Simulation summary

CmHPo in P6̄m2
functional: HSE
computed smallest valence-to-conduction band separation at the same k-point: 2.29 eV
computed SOC-corrected band gap: 1.43 eV

BaTiS₄ in C2/c
functional: HSE
computed smallest valence-to-conduction band separation at the same k-point: 2.40 eV
computed SOC-corrected band gap: 2.25 eV

strontium trisulfide (SrS₃) in P4̄2₁m
functional: HSE
computed smallest valence-to-conduction band separation at the same k-point: 2.58 eV
computed SOC-corrected band gap: 2.57 eV

K2AuH5 in I4mm
functional: HSE
computed smallest valence-to-conduction band separation at the same k-point: 2.60 eV
computed SOC-corrected band gap: 2.51 eV
computed direct band gap with SOC: 2.61 eV

gallium orthoniobate (GaNbO₄) in C2/m
functional: GW (G0W0@r2SCAN)
computed smallest valence-to-conduction band separation at the same k-point: 5.94 eV
quasiparticle renormalization factor Z at the VBM: 0.76
Z(CBM): 0.79
computed SOC-corrected band gap: 5.73 eV
computed direct band gap with SOC: 5.94 eV

K2[B(OH)3](C2O4) in Pnma
functional: HSE
computed smallest valence-to-conduction band separation at the same k-point: 5.38 eV
computed SOC-corrected band gap: 5.31 eV

MnSnF₄ in I4₁md
functional: HSE
computed smallest valence-to-conduction band separation at the same k-point: 4.72 eV
computed SOC-corrected band gap: 4.54 eV

RbBa(CO₃)F in P6̄m2
functional: HSE
computed smallest valence-to-conduction band separation at the same k-point: 5.72 eV
computed SOC-corrected band gap: 5.72 eV